DFT results

r2SCAN, of the electrons alone, at long wavelengths run on monoclinic BaS2 (barium disulfide) (#15) finished: real part of the refractive index = 2.147, refractive index anisotropy (Δn) = 0.333
r2SCAN run on TbTa4C5 (R-3m) finished: E_f = -0.66 eV per atom